La2Au4ZnGaIn2 (#21) by AM05 → DOS near E_F (about ±0.2 eV) 0.537 states/eV per atom
AuIn2SnBi (P3m1) by rVV10 → mean atomic volume 29 Å3/atom
SiAsH (#156) by PBEsol+D3(BJ) → mean atomic volume 17 Å3/atom
Sr3Zn3BiAs2H3 (#146), at 7.5 GPa by HSE06 (remark: without LO-TO splitting) → highest-frequency Γ mode without LO–TO splitting 1302 cm-1